At the rev-vdW-DF2 level, the cyclo[C(CHCH3)CHCHCHCHCH] surface species on molybdenum (111) shows a shortest bond from adsorbate C to surface Mo of 2.31 Å, a shortest bond from adsorbate H to surface Mo of 2.15 Å and a longest C-C bond length within the adsorbate of 1.53 Å. At the r²SCAN+rVV10 with HSE06 band edges level, a P_Se center in orthorhombic germanium(II) selenide (remark: this method missed its lab check) shows a highest stable charge of 0.00 e and a lowest stable charge of -1 e. At the RPBE level, P_Al at the Σ3 (112)[1-10] STGB in CsCl-type RuAl (one segregated atom for every 0.87 nm² of boundary) (remark: not checked against measurements) shows a Rice-Wang change in the work of separation per solute atom (negative if embrittling) (solute at its most stable site on either fracture surface) of -0.97 eV. At the PBE0-D3(BJ)/SMD//B3LYP-D4 level, the reaction in which H2O2 in water oxidizes the gallium–arsenic bond of the GaAs model cluster Ga(OH)2(H2O)-AsH2 (1 further explicit water, etchant at 1 mol/L, multistep oxidation) (remark: this method missed its lab check; B3LYP-D4 and ωB97M-V disagree, so the saddle may be misplaced; the metal has fewer neighbors than in many solids, so may react far more easily than its film; the metal may hold too few waters; ωB97M-V's barriers on metals are below measured ones) shows a Gibbs energy barrier at 25 °C (largest rise from the reactants or any minimum reached first) of 90.4 kJ/mol and a log10 of the Eyring rate per bond in s⁻¹ (25 °C, 1 mol/L of etchant) of -3.0. At the rev-vdW-DF2 level, splitting of RuH2(PF3)3* into co-products RuH2(PF3)2* and PF3* on the (0001) face of ruthenium (remark: an earlier saddle may be higher) shows a Ru-F distance in the transition state (breaking bond) of 2.69 Å, a magnitude of the transition state's imaginary frequency (rigid slab) of 23 cm-1, a net Bader charge on the adsorbate in the transition state of -0.34 e and a zero-point correction to the forward barrier of 0.02 eV. At the ωB97M-V//ωB97X-D3(BJ) level, the Cl⁻ + Ti(SiCl3)Cl2 dissociation channel of isolated Ti(SiCl3)Cl3⁻ (remark: not checked against measurements) shows a dissociation energy at 0 K of 3.42 eV. According to transition-state theory on r²SCAN+rVV10, the reaction SiH2Cl2(g) → SiH2Cl* + Cl* (dissociative adsorption) at the two atoms of one dimer (bare Ge and bare Ge) on otherwise hydrogen-covered Si0.75Ge0.25(001)-(2×1) surface, epitaxially strained to the Si lattice parameter (−1.0%) (2.36 nm² simulation cell) (remark: this method missed its lab check on barriers; one random arrangement of the alloy) has a log10 of the rate constant of crossing the barrier in s⁻¹ (from the adsorbed state, 800 °C) of 10.4 and a log10 of the rate constant of crossing the barrier in s⁻¹ (from the adsorbed state, 1000 °C) of 10.6. According to DFT-r2SCAN, an In atom (neighbours O at 2.16, 2.17, 2.17 and 2.23 Å; H at 1.76 Å; nearest metal Zn at 3.05 Å; 1.76 Å from the defect) at an O vacancy holding two H (charge +2; as one H on metal and a hydroxyl; the missing O was bonded to 3 In; nearest metals In at 2.1 Å, In at 2.2 Å, In at 2.9 Å, Zn at 3.5 Å and In at 3.6 Å) in a-InZnO (In:Zn = 1:5) (remark: not checked against measurements; a learned potential made the glass; without the cell's charged background, about 0.2 eV higher per unit of positive charge; with the core hole its sign may differ) has an initial-state In 1s binding-energy shift (relative to its element's mean in the defect-free film) of 0.25 eV and an initial-state In 1s binding-energy shift (relative to the same atom without the defect) of -0.01 eV. At the r²SCAN-D4//ωB97X-D3(BJ) (ωB97X-V for some structures) level, the gas-phase reaction Ru(C6H6) + Si(OH)(NH2)3 → RuH(OSi(NH2)3)(C6H6) (second reactant: a molecular model of a silanol on nitride; surface modeled: silicon nitride) (remark: not checked against measurements; another of the model's groups binds in the highest saddle, which may lie too low) shows an activation enthalpy at 298 K (from separated reactants, triplet path) of -39.3 kJ/mol. According to PBE0-D3(BJ)//ωB97X-D3(BJ), the gas-phase dissociation RuCpEt(CO)2 → RuCp(CO)2 + C2H5 (remark: not checked against measurements) has a bond dissociation energy at 0 K of 2.13 eV. At the rev-vdW-DF2 level, WO(CH3)F3 on the (110) surface of tungsten (remark: this method missed its lab check; some starts fell apart, so it may be short-lived) shows a formation energy (against W(s), CH4(g), HF(g), H2O(g) and H2(g)) of -3.70 eV. At the HSE06 (partly with r²SCAN force constants) + T-matrix and Boltzmann transport level, interstitial B in zinc-blende AlAs in F-43m (charge +1, no free-carrier scattering, 1e20 defects/cm³) (remark: the same calculation in r2SCAN missed its lab check on dopants that give free carriers; the defect's scattering is probably a little low; from a small supercell, whose images affect the defect strongly) shows a lattice thermal conductivity at 300 K (with only the defect's force-constant change, as if it had no mass) of 32.0 W/(m K). According to DD-PBE0, O interstitial in amorphous InGaZnO4 (cooling rate 270 K/ps) (at a site where it rests at charge 0 as a peroxide ion, with O bonded to Ga at 1.98 Å, Ga at 2.12 Å, and O bonded to In at 2.09 Å, In at 2.22 Å, Fermi level at the conduction band minimum, against ½O2) (remark: a learned potential made the glass; not checked against measurements, and a related check on crystals missed; a single hole may be bound too weakly; one site in one model; a lower form of another sort isn't counted) has a formation energy (charge -1) of -0.26 eV. At the TASK level, near-interfacial V_O defect containing 2 added F atoms, a-HfO2 on a-In3GaZn2O8 (z = 0.1 Å into amorphous HfO2, with z = 0 at interface 1) (remark: one site in one model; shallow levels aren't counted) shows a stable charge across the gap of amorphous In3GaZn2O8 of 0.00 e. According to DFT-r2SCAN, a Zn atom (bonded to 6 O; to 4 O without the defect; 3.81 Å from the defect) at an O vacancy holding one H (charge +1; as H on metal; the missing O was bonded to 3 In and 1 Zn; nearest metals Zn at 1.9 Å, In at 2.2 Å, In at 2.4 Å, In at 2.6 Å and In at 3.5 Å) in amorphous mixed oxide of indium, gallium and zinc in the atomic proportions 2:1:1 (remark: not checked against measurements; a learned potential made the glass; without the cell's charged background, about 0.2 eV higher per unit of positive charge; with the core hole its sign may differ) has an initial-state Zn 1s binding-energy shift (relative to its element's mean in the defect-free film) of -0.10 eV and an initial-state Zn 1s binding-energy shift (relative to the same atom without the defect) of -0.27 eV. According to PBEsol on HSE06 geometries, the V_Sr-V_O complex in tetragonal strontium titanium trioxide (charge +1, spin 1/2, on the O site with 4 Sr and 2 Ti at a mean 2.49 Å, about C1 symmetry, nucleus: O with 2 Ti at 1.86 to 1.95 Å and 3 Sr at 2.76 to 2.84 Å, 2.68 Å from the atom with the most spin) (remark: this charge is never the stable one; some of the distortion may be the host's own) has an isotropic ¹⁷O hyperfine coupling a of -1.77 MHz, an axial ¹⁷O hyperfine coupling b (A∥ = a + 2b) of -4.84 MHz, a quadrupole coupling eQVzz/h of ¹⁷O of -0.77 MHz and a net spin on the atom (in its Voronoi cell) of 0.029 electrons. At the harmonic transition-state theory on r²SCAN+rVV10//rev-vdW-DF2 level, scission of surface-bound CH2NH into surface-bound CH2 and NH on the Hf/N termination of HfN(100) (remark: the same calculation in rev-vdW-DF2 missed its lab check on barriers; the program warned about an electronic state) shows a log10 of the forward rate constant in s⁻¹ (200 °C) of -0.4, a log10 of the forward rate constant in s⁻¹ (300 °C) of 2.1, a log10 of the forward rate constant in s⁻¹ (400 °C) of 3.8, a log10 of the backward rate constant in s⁻¹ (300 °C, per site at unit coverages) of 3.4 and a log10 of the reaction probability per collision from the gas (300 °C) of 0.0. According to DFT (LDA), Hf0.5Zr0.5O2:La (Pca2₁, 6.25% cation-site substitution, 1.56% of O sites vacant for charge balance) ((001)-oriented film at 0% epitaxial strain, biaxial, one Hf15Zr15La2O63 special quasirandom structure, uniform switching through the t-phase) (remark: not checked against measurements; the tetragonal structure is distorted) has a switching barrier of 50.4 meV per formula unit, an energy of the reversed state relative to the start, with the dopants left in place of 37.9 meV per formula unit and a spontaneous polarization (half the charge switched along c) of 48.1 μC/cm². According to DFT-PBEsol, Cu_6 on single-layer MoTe2 (best structure from the search, no reaction with the substrate) (remark: the same calculation in r2SCAN+rVV10 missed its lab check) has a binding energy per atom against isolated adatoms (positive if bound) of 0.95 eV, an energy per atom relative to the bulk metal of 1.38 eV, a binding energy per atom against free atoms (positive if bound) of 2.69 eV, an energy to split into adsorbed clusters of 4 and 2 atoms of 2.34 eV and an energy to split into adsorbed clusters of 3 and 3 atoms of 2.54 eV. According to PBE0-D3(BJ)/SMD//B3LYP-D4 with 12 explicit outer waters, the aqueous ionization of [Fe(C2H6O7P2)(H2O)5]⁺ to [Fe(C2H6O7P2)(OH)(H2O)3] and H⁺ accompanied by H2O loss (ligand, in any protonation state: 1-hydroxyethane-1,1-diphosphonate) (remark: the same calculation in ωB97M-V/SMD missed its lab check; the method's mean absolute error on like measurements is 2.2 log units) has a pKa at 25 °C of 1.8. At the r²SCAN+rVV10 level, wurtzite Al0.67Sc0.33N with Y on 16.7% of the cation sites ((0001) film at -2% biaxial strain, one quasi-random Al24Sc16Y8N48 cell) (remark: not checked against measurements) shows a longitudinal sound speed along c at open circuit of 7.95 km/s. At the RPBE//r²SCAN+rVV10 level, a neutral Si atom on P's site in clean InP(001)-2×4 with mixed dimers (2.77 nm² cell) (remark: r2SCAN+rVV10 missed its lab check; a carrier lies partly on the slab's underside) shows a segregation energy from the seventh atomic layer to the top atomic layer (negative if favourable) of -0.27 eV, a segregation energy from the seventh atomic layer to the third atomic layer (negative if favourable) of -0.28 eV and a segregation energy from the seventh atomic layer to the fifth atomic layer (negative if favourable) of -0.10 eV. According to DFT-r2SCAN, a water interstitial (H2O or 2 OH) in amorphous In-Ga-Zn oxide of atomic ratio In:Ga:Zn = 3:1:1 (at a site beside a void where it rests at charge 0 as two hydroxyls, with O bonded to In at 2.15 Å, In at 2.18 Å, Zn at 2.24 Å, and O bonded to In at 2.12 Å, In at 2.29 Å) (remark: a learned potential made the glass; not checked against measurements, and a related check on crystals missed; one site in one model) has an energy as two hydroxyls less that as the whole molecule of -0.44 eV. According to CCSD(T)//ωB97X-D3(BJ), the gas-phase dissociative electron attachment e⁻ + Cl2O → ClO + Cl⁻ (remark: not checked against measurements) has a thermochemical threshold energy at 0 K of -2.10 eV.